First-principles data

melt-quenched amorphous Ta–Hf–O (26.8 at.% Ta, 2 at.% Hf and 71.1 at.% O) by r2SCAN+rVV10 (remark: a learned potential made the glass) -> density 7.723 g/cm³, Young's modulus 111.251 GPa, mean coordination of the cations 5.774, mean bond length 1.980 Å, formation energy -3.075 eV/atom
a-FeNiNbB (atomic ratio Fe:Ni:Nb:B = 51:18:11:20) by r²SCAN (remark: a learned potential made the glass; this method failed its lab check) -> vibrational thermal conductivity at 300 K 0.83 W/(m K)
melt-quenched amorphous Zr–Te–O (14 at.% Zr, 19.3 at.% Te and 66.7 at.% O) by r2SCAN+rVV10 (remark: a learned potential made the glass) -> harmonic heat capacity (500 K) 0.466 J/(g K), harmonic heat capacity (600 K) 0.480 J/(g K)
melt-quenched amorphous Si:H (55 at.% Si and 45 at.% H, density 2.042 g/cm³) by r2SCAN+rVV10 (remark: a learned potential made the glass; this method failed its lab check; its conductivities tend to be low) -> Allen-Feldman thermal conductivity at 300 K 0.543 W/(m K), thermal diffusivity at 300 K 0.289 mm²/s